Calculated properties

## glassy Se-Te-Ge (30 at.% Te and 20 at.% Ge, balance Se)
r2SCAN+rVV10 results
remark: a learned potential made the glass
mass density (ρ): 4.650 g/cm^3
Young's modulus of elasticity: 15.6 GPa
average number of nearest neighbors per atom: 2.45
mean nearest-neighbour bond distance: 2.489 Å
energy of formation ΔEf: -0.0820 eV/atom

## glassy hafnium lutetium oxynitride (Lu/(Hf+Lu) = 0.1, N/(N+O) = 0.38)
r2SCAN+rVV10 results
remark: a learned potential made the glass
mass density (ρ): 9.938 g/cm^3
Young's modulus of elasticity: 159 GPa
mean cation coordination number: 5.99
mean nearest-neighbour bond distance: 2.144 Å
energy of formation ΔEf: -2.95 eV/atom

## amorphous B43Y33Si24 oxide
r2SCAN+rVV10 results
remark: a learned potential made the glass
mass density (ρ): 3.388 g/cm^3
Young's modulus of elasticity: 73.5 GPa
mean cation coordination number: 4.58
mean nearest-neighbour bond distance: 1.912 Å
energy of formation ΔEf: -3.11 eV/atom

## glassy silicon boron oxynitride (B/(Si+B) = 0.47, N/(N+O) = 0.45)
r2SCAN+rVV10 results
remark: a learned potential made the glass
mass density (ρ): 2.279 g/cm^3
Young's modulus of elasticity: 96.0 GPa
mean cation coordination number: 3.48
mean nearest-neighbour bond distance: 1.578 Å
energy of formation ΔEf: -1.86 eV/atom